Formula & Symmetry & Case & Functional & Remark & Result \\
\hline
hexagonal Ta6FeSb2 & #189 & - & r²SCAN & - & volume 17.9 Å³/atom \\
monoclinic RbAg2AuS2 & #15 & - & PBEsol & - & theoretical smallest direct gap 1.527 eV \\
trigonal Ba3Fe2SnO9 & #164 & - & LDA & - & largest spin moment on one atom 2.933 μB \\
orthorhombic SrCaPb2Te4 & #74 & Imma order with 46% unlike pairs & HSE06 & - & energy relative to the P2/m order 0.079 meV/atom \\
Mg2Mn2S3Se & C2/m & - & LDA & doubtful & electron effective mass 1.31 m_e \\
V6WPd & Pmmm & - & SOGGA & - & density of states within about 0.4 eV of the Fermi level 0.894 states/eV per atom \\
PbCd2STe2 & Imm2 & +1.5% biaxial strain in the (001) plane & r²SCAN & - & volume 35.5 Å³/atom \\
orthorhombic Y6Rh2Al5SnGe4 & #38 & - & r²SCAN & - & density 5.917 g/cm³; mean distance to the nearest neighbour 2.746 Å; lattice constant a 8.484 Å; lattice constant b 12.03 Å; lattice constant c 7.058 Å; mean distance from the Sn site to its 12 nearest neighbours 3.057 Å \\
rhombohedral S & R-3 & at 1.5 GPa & rev-vdW-DF2 & - & lowest optical phonon at the zone centre (negative if imaginary) 116.8 cm⁻¹ \\
T′-phase La2CuO4 & - & - & r2SCAN-L & - & density of states within about 0.2 eV of the Fermi level 0.112 states/eV per atom \\
trigonal RuAg2Cu3 & #156 & +2.4% biaxial strain in the (0001) plane, other dimensions held & r2SCAN-L & doubtful & magnetic moment 0.17 μB/atom \\
NiAs-type NbS & P63/mmc & - & HSE12s & - & density of states within about 0.2 eV of the Fermi level 0.531 states/eV per atom; mean Fermi velocity 6.766 10⁵ m/s \\